Computed values

| Formula | Space group | System | Theory | Remark | Result | observed |
|---|---|---|---|---|---|---|
| AsB₃P₂ | Cmc2₁ | (010) face | r²SCAN | - | ionization potential 5.09 eV | - |
| CaGa₂O₄ | P2₁/m | - | r²SCAN | - | shear modulus 73 GPa; Young's modulus 190 GPa | - |
| Al₂H₉Li₃ | P6₃/m | - | r2SCAN+rVV10 | - | net moment 0.00 μB per atom | - |
| N₂Re₂V | P6₃/mmc | (101̄0) face | r²SCAN | - | surface energy 3.14 J/m² | - |
| Mg₂₂Nd₆Sc | R3m | - | a learned potential, on a structure that the potential relaxed and DFT didn't | - | volume by a learned potential, on a structure that it relaxed and DFT didn't 25.53 Å³ per atom; formation energy by a learned potential, on a structure that it relaxed and DFT didn't -0.040 eV per atom; energy above rivals by a learned potential, on a structure that it relaxed and DFT didn't 54 meV per atom | - |
| AsBiSc₂ | P4/nmm | - | r²SCAN | - | density 6.50 g/cm³; energy above competing phases 61 meV/atom; cohesive energy 4.46 eV/atom; states at Fermi level 0.16 per eV per atom | - |
| AsO₅V | Pnma | S_{As} defect | the study of a defect in HSE06 (on r2SCAN's structures) | - | defect's donor level by HSE06, below the conduction-band bottom 1.24 eV; defect's deepest level by HSE06, from the nearer band edge 1.24 eV | - |
| O₃SiSr | P1̄ | - | r²SCAN | - | energy of formation -3.25 eV per atom | O3SiSr (C2/c): formation enthalpy -390.09 kcal/mol (298 K) |
| MnWO4 | P2/c | - | a search for hops corrected in HSE06 (with a learned potential, which alone relaxed some or all structures) | here with no correction for the supercell's size | migration barrier for interstitial H along the easiest path, by HSE06 0.7 eV | - |
| Ag₃O₄Ta | I4̄3m | - | r²SCAN | - | volume 13.4 Å³ per atom | - |
| B₂Co₄ILa₃Si₂ | I4̄m2 | - | r²SCAN | - | mean surface energy of the equilibrium shape 0.54 J/m²; share of the equilibrium shape on its main form of face 70 %; flatness of the equilibrium shape 4.96; elongation of the equilibrium shape 1; sphericity of the equilibrium shape 0.63; formation energy of a 5 nm particle -0.522 eV per atom | - |
| BaBi₄Hf₄O₁₈Rb₆ | P2/m | - | r²SCAN | - | net moment 0.00 μB per atom | - |